First-principles data

crystal & symmetry & case & method & result \\
\hline
rhombohedral CuInSiGeO$_{6}$ & No. 146 & - & r2SCAN & N(E) within ~0.4 eV of E$_{F}$ 0.594 states/eV per atom; highest zone-center phonon frequency of the computed cell 769.4 cm^-1; energy of mixing ΔE$_{mix}$ (reference states: CuInGe$_{2}$O$_{6}$ and CuInSi$_{2}$O$_{6}$, both in space group R3) 5.592 meV atom⁻¹ \\
tetragonal Hf$_{3}$ZrGe$_{4}$Sb$_{4}$ & No. 107 & under 2 GPa & HSE06 & N(E) within ~0.4 eV of E$_{F}$ 0.270 states/eV per atom \\
tetragonal Y$_{4}$Co$_{4}$SiGe$_{3}$ & No. 107 & - & r2SCAN & N(E) within ~0.4 eV of E$_{F}$ 0.766 states/eV per atom; highest zone-center phonon frequency of the computed cell 353.1 cm^-1 \\
monoclinic Ti$_{4}$MoWAl$_{6}$ & No. 12 & under uniaxial strain of +1.6% in the [010] direction & SCAN+rVV10 & N(E) within ~0.4 eV of E$_{F}$ 0.571 states/eV per atom \\